Compound & Symmetry & System & Method & Result \\
\hline
trigonal MgSr$_{2}$Te$_{3}$ & P$\bar{3}$m1 & P3m1 configuration, 17% heteroatomic pairs & hybrid DFT (HSE06) & density 4.819 g/cm³; mean distance to the nearest neighbour 3.197 Å; lattice constant a 4.543 Å; lattice constant c 22.46 Å \\
orthorhombic Sn$_{2}$V & Fddd & - & r2SCAN+rVV10 & density of states within about 0.4 eV of the Fermi level 0.640 states/eV per atom \\